Simulation summary

[DFT (PBE)] 4H-SiC, biaxial ε∥ = -0.8%, (112̄0) plane: computed band gap = 2.16 eV [observed: unstrained SiC (4H, P63mc): band gap = 3.26 eV (below 5 K)]
[DFT (PBEsol)] tetragonal Co3 Nb2 Pt3 [P4̄m2], lattice fixed to that of Nb₂Ru₃Co₃: mean density of states in a window of roughly ±0.2 eV centred on EF = 0.572 states/eV per atom, spin polarization near the Fermi level = -31.48 %, largest local magnetic moment (spin contribution) = 0.391 Bohr magnetons
[DFT (r2SCAN)] orthorhombic Mg1 S1 Se1 Sn1 [Pmm2], lattice fixed to that of PbMgSSe: effective mass of electrons = 0.46 m_e
[DFT (PBEsol)] orthorhombic Hf1 Mg1 Zr2 [Pmm2], under 8 GPa: longest Zr–neighbour distance in the first coordination sphere = 3.108 Å, volume change = -7.950 %